DFT results

| compound | symmetry | case | theory | remark | isotropic component of the ¹⁷⁷Hf hyperfine tensor [MHz] | axial part (A∥ − A_iso)/2 of the ¹⁷⁷Hf hyperfine tensor [MHz] |
|---|---|---|---|---|---|---|
| ferroelectric orthorhombic HfO₂ | - | Mg_Hf-Ta_Hf associate, charge -2, spin 1/2, about C1 symmetry, nucleus: Hf with 7 O at 1.98 to 2.27 Å, 3.88 Å from the atom with the most spin | PBEsol on HSE06 geometries | hardly checked against measurements for such a metal; the electron may be partly the host's own; the isotropic part lacks core polarization | 6.99 | 0.55 |
| ordered Hf₀.₅Zr₀.₅O₂ | Pc, no. 7 | Mg_Hf-V_O associate, polar orthorhombic phase, Hf and Zr in alternate (001) planes, charge +1, spin 1/2, on the O site with 2 Hf and 1 Zr at a mean 2.11 Å, about C1 symmetry, nucleus: Hf with 7 O at 2.03 to 2.28 Å, 3.16 Å from the atom with the most spin | DD-PBE0 on HSE06 geometries | this charge is never the stable one; the isotropic part lacks core polarization | -0.95 | 0.16 |
| zircon-type HfO₄Si | - | B_Si-V_O associate, charge +2, spin 1/2, about Cs symmetry, nucleus: Hf with 8 O at 2.10 to 2.26 Å, 4.15 Å from the atom with the most spin, mean of 2 alike | HSE06 | the isotropic part lacks core polarization | -1.75 | -0.07 |